V_O close to an interface of Si(001)/SiO2/Al-doped HfO2, 0.8 Å into the amorphous SiO2 from interface 2, the first interface of SiO2 with HfO2, total charge 0, reaction: Si-Si + H2 → Si-H + H-Si | RPBE (remark: one path at one site in one model; may include a change elsewhere in the stack; not checked against measurements) | energy of the initial state with respect to the neutral site plus free H2 0.42 eV | apparent reaction barrier measured from the isolated neutral site and gaseous H2 3.08 eV | formation energy of the final state from the neutral site and gas-phase H2 0.60 eV
a regular Ga-O bond near the interface of Al2O3 on Al0.25Ga0.75N(0001), 0.1 Å into the amorphous Al2O3 from interface 1, the Ga face, (0001), of Al0.25Ga0.75N against Al2O3, total charge 0, reaction: Ga-O + H2 → Ga-H + H-O | HSE06 (remark: one path at one site in one model; not checked against measurements) | energy of the initial state with respect to the neutral site plus free H2 1.79 eV | apparent reaction barrier measured from the isolated neutral site and gaseous H2 2.67 eV | formation energy of the final state from the neutral site and gas-phase H2 2.20 eV
an O vacancy near the interface of orthorhombic Hf0.5Zr0.5O2(100) on amorphous Al2O3, 5.9 Å into the orthorhombic Hf0.5Zr0.5O2 from interface 1, total charge 0, reaction: among the atoms of the O vacancy + H2, a step that breaks Zr-H and Hf-H and forms Hf-H | HISS (remark: one path at one site in one model; the start was held apart, and is no minimum; not checked against measurements) | energy of the initial state with respect to the neutral site plus free H2 -0.33 eV
unbroken Ge-O bond near the GeO2-on-Ge(001) interface, 1.4 Å into the amorphous GeO2 from interface 1, total charge 0, reaction: Ge-O + H2 → Ge-H + H-O | HSE06 (remark: one path at one site in one model; may include a change elsewhere in the stack; not checked against measurements) | energy of the initial state with respect to the neutral site plus free H2 0.18 eV | apparent reaction barrier measured from the isolated neutral site and gaseous H2 1.71 eV | formation energy of the final state from the neutral site and gas-phase H2 -0.10 eV
a regular Al-O bond near the interface of Al2SiO5 on GaN(0001), 1.1 Å into the amorphous Al2SiO5 from interface 2, the N face, (000-1), of GaN against Al2SiO5, total charge 0, reaction: Al-O + H2 → Al-H + H-O | r2SCAN+rVV10 (remark: one path at one site in one model; the bonds that change differ from those named; not checked against measurements) | energy of the initial state with respect to the neutral site plus free H2 1.40 eV | apparent reaction barrier measured from the isolated neutral site and gaseous H2 2.68 eV